Co<sub>2</sub>PdPt<sub>5</sub> in I4/mmm, no. 139, -1.2% axial strain in the [001] direction; MS0 (remark: doubtful: the run may have ended in a false, metastable or unconverged electronic or spin state); electronic DOS in a window of about ±0.2 eV centered on the Fermi energy: 1.145 states/eV per atom; spin polarisation near the Fermi level: -29.16 %; highest spin moment of any atom: 2.129 Bohr magnetons
LaY<sub>3</sub> in Pm-3m, no. 221; PET-OMAD-S (machine-learned potential); enthalpy of formation: 0.11 eV atom⁻¹
HfSn<sub>2</sub> in Cmcm, no. 63; r²SCAN (remark: without LO-TO splitting); highest Γ-point phonon frequency: 178 cm^-1
Cd<sub>3</sub>Zn<sub>4</sub>Se<sub>7</sub> in R3m, no. 160, biaxially strained by -2% in the (0001) plane; MACE-MPA-0+D3(BJ) (machine-learned potential); lowest zone-center optical phonon frequency (negative if imaginary): 15.85 cm^-1